Calculated properties

the gas-phase electron-impact dissociative ionization B(NH2) + e⁻ → B⁺ + NH2 + 2e⁻ was studied in CCSD(T)//ωB97X-D3(BJ) (remark: not checked against measurements), where its thermochemical threshold E_th(0 K) equals 13.73 eV.